First-principles data

We ran r2SCAN on AlIn$_5$P$_4$Sb$_2$ in Pm and found that its mean distance d$_{avg}$ of the 4 nearest atoms from the Al site is 2.558 Å.

When CuIn$_2$Ni in P-6m2 is calculated with PBEsol, the calculated bandgap is 0.00 eV.